First-principles data

bare Mo(110), surface Mo atom (bonded to 10 Mo, and to W of the adsorbate; level with the adsorbate-free surface's top heavy atom) beside reacted W(NtBu)2(NMe2)2 (split into C10H24N3W (on Mo) and C2H6N (on Mo)), coverage 0.65 per nm² by r²SCAN+rVV10 (remark: other products may be lower) → d_min(Mo–Mo) 2.67 Å, length of the longest molybdenum–molybdenum bond 3.23 Å, bond length between surface Mo and adsorbate W 2.50 Å